Au2HgGeTe4 (space group I-42m, tetragonal) (uniaxial strain ∥ [100]: -0.5%) was studied in r²SCAN (remark: without LO-TO splitting), where its top zone-centre optical mode equals 207 cm^-1.